Calculated properties

We ran r2SCAN on Ca2ZnGa2 [Cmcm] and found that its ρ is 4.12 g/cm^3, its E_hull (compound itself excluded from the hull) is 24 meV/atom, its cohesion energy is 2.74 eV per atom and its DOS(E_F) is 0.36 per eV per atom.

When tetragonal NaAlSe2 [No. 122] is calculated with PBEsol, the ρ is 3.35 g/cm^3.

When hexagonal LaZrN2 [No. 194] is calculated with r2SCAN+rVV10, the ρ is 7.42 g/cm^3, the E_hull (compound itself excluded from the hull) is 13 meV/atom, the cohesion energy is 6.78 eV per atom and the DOS(E_F) is 0.34 per eV per atom.

We ran optB86b-vdW on Sn3Se2I2 [R-3m] and found that its ρ is 5.61 g/cm^3 and its E_hull (compound itself excluded from the hull) is 12 meV/atom.

We ran r2SCAN+rVV10 on hexagonal LuRhSn [No. 189] and found that its ρ is 11.10 g/cm^3, its E_hull (compound itself excluded from the hull) is -55 meV/atom, its cohesion energy is 5.58 eV per atom and its DOS(E_F) is 0.54 per eV per atom.

We ran r2SCAN+U on rhombohedral SrNiF6 [No. 166] and found that its ρ is 4.48 g/cm^3.

We ran r2SCAN+rVV10 on orthorhombic Tl2PdBr3F [No. 38] and found that its ρ is 6.53 g/cm^3, its E_hull (compound itself excluded from the hull) is 21 meV/atom and its cohesion energy is 3.04 eV per atom.

When triclinic BaUO2Br6 [No. 1] is calculated with r2SCAN, the ρ is 4.39 g/cm^3 and the E_hull (compound itself excluded from the hull) is 8 meV/atom.

We ran r2SCAN+rVV10 on orthorhombic SnIBr [No. 62] and found that its ρ is 5.27 g/cm^3, its E_hull (compound itself excluded from the hull) is -12 meV/atom and its cohesion energy is 2.82 eV per atom.

When CaSnP2Se6 [P1] is calculated with r2SCAN, the ρ is 4.46 g/cm^3 and the cohesion energy is 3.39 eV per atom.

We ran r2SCAN on TaSbO4 [P-1] and found that its ρ is 7.41 g/cm^3 and its cohesion energy is 6.06 eV per atom. In the lab, TaSbO4 (stibiotantalite, Pna21) shows a density of 7.53 g/cm³ (calculated from X-ray cell).

We ran r2SCAN on orthorhombic Pb2Sc2O5 [No. 55] and found that its ρ is 7.29 g/cm^3, its E_hull (compound itself excluded from the hull) is 144 meV/atom and its cohesion energy is 5.65 eV per atom.

When monoclinic Li2Ge3ON4 [No. 8] is calculated with r2SCAN+rVV10, the ρ is 4.68 g/cm^3, the E_hull (compound itself excluded from the hull) is 34 meV/atom and the cohesion energy is 4.56 eV per atom.

We ran r2SCAN on cubic ZrBe [No. 221] and found that its ρ is 5.26 g/cm^3, its cohesion energy is 4.87 eV per atom and its DOS(E_F) is 0.152 per eV per atom.

When Cs3AgAuI5 [Pnma] is calculated with r2SCAN+rVV10, the ρ is 5.10 g/cm^3, the E_hull (compound itself excluded from the hull) is 38 meV/atom and the cohesion energy is 2.78 eV per atom.

We ran r2SCAN+rVV10 on rhombohedral CaGe3Te4 [No. 160] and found that its ρ is 5.45 g/cm^3, its E_hull (compound itself excluded from the hull) is 52 meV/atom and its cohesion energy is 3.53 eV per atom.

When cubic Yb2Y2Sb3 [No. 199] is calculated with r2SCAN, the ρ is 7.44 g/cm^3, the E_hull (compound itself excluded from the hull) is 25 meV/atom, the cohesion energy is 4.07 eV per atom and the DOS(E_F) is 0.60 per eV per atom.

When trigonal IrTe2 [No. 164] is calculated with PBE, the ρ is 9.76 g/cm^3, the E_hull (compound itself excluded from the hull) is 30 meV/atom, the cohesion energy is 4.30 eV per atom and the DOS(E_F) is 0.65 per eV per atom. In the lab, it shows a density of 10.3 g/cm³ (X-ray density).

We ran r2SCAN+rVV10 on orthorhombic RbIBr2 [No. 62] and found that its ρ is 4.28 g/cm^3, its E_hull (compound itself excluded from the hull) is -37 meV/atom and its cohesion energy is 2.40 eV per atom. As measured, it has a density of 3.84 g/cm³ (orthorhombic).

We ran r2SCAN+rVV10 on tetragonal Na3TaS4 [No. 114] and found that its ρ is 3.48 g/cm^3, its E_hull (compound itself excluded from the hull) is 19 meV/atom and its cohesion energy is 4.33 eV per atom.

We ran r2SCAN on AcCuO3 [Pm-3m] and found that its ρ is 9.38 g/cm^3, its E_hull (compound itself excluded from the hull) is -76 meV/atom, its cohesion energy is 5.47 eV per atom and its DOS(E_F) is 0.07 per eV per atom.

When Bi4CdSe7 [P-3m1] is calculated with vdW-DF3-opt2, the ρ is 7.49 g/cm^3 and the E_hull (compound itself excluded from the hull) is 4 meV/atom.

When orthorhombic Cs2TeSe4 [No. 63] is calculated with r2SCAN+rVV10, the ρ is 4.82 g/cm^3, the E_hull (compound itself excluded from the hull) is -14 meV/atom and the cohesion energy is 2.90 eV per atom.

When Mg2AlSbTe2 [Imm2] is calculated with r2SCAN+rVV10, the ρ is 3.92 g/cm^3, the E_hull (compound itself excluded from the hull) is 71 meV/atom and the cohesion energy is 3.22 eV per atom.

We ran r2SCAN on trigonal ZrW2O8 [No. 164] and found that its ρ is 5.29 g/cm^3, its E_hull (compound itself excluded from the hull) is 52 meV/atom and its cohesion energy is 6.68 eV per atom. As measured, ZrW2O8 (cubic, ordered, P213) has a density of 5.0345 g/cm³ (0.3 K).

We ran r2SCAN on orthorhombic MnMoN2 [No. 57] and found that its ρ is 7.39 g/cm^3 and its cohesion energy is 5.24 eV per atom.

We ran r2SCAN on monoclinic Rb2Au2Cd [No. 15] and found that its ρ is 7.02 g/cm^3, its E_hull (compound itself excluded from the hull) is 20 meV/atom, its cohesion energy is 2.15 eV per atom and its DOS(E_F) is 0.40 per eV per atom.

We ran r2SCAN+D4 on tetragonal ZnTe4Cl4 [No. 82] and found that its ρ is 4.07 g/cm^3 and its E_hull (compound itself excluded from the hull) is 45 meV/atom.

We ran r2SCAN on Ba2Bi2O5 [P21/c] and found that its ρ is 7.56 g/cm^3, its E_hull (compound itself excluded from the hull) is -21 meV/atom and its cohesion energy is 4.63 eV per atom.

We ran r2SCAN+rVV10 on monoclinic RbCrI3 [No. 15] and found that its ρ is 4.55 g/cm^3, its E_hull (compound itself excluded from the hull) is 6 meV/atom and its cohesion energy is 2.82 eV per atom.

We ran r2SCAN on monoclinic Tl2U2O7 [No. 12] and found that its ρ is 8.27 g/cm^3, its E_hull (compound itself excluded from the hull) is 33 meV/atom and its cohesion energy is 5.82 eV per atom.

We ran r2SCAN+rVV10 on tetragonal BaCuH [No. 129] and found that its ρ is 5.28 g/cm^3, its cohesion energy is 2.97 eV per atom and its DOS(E_F) is 0.395 per eV per atom.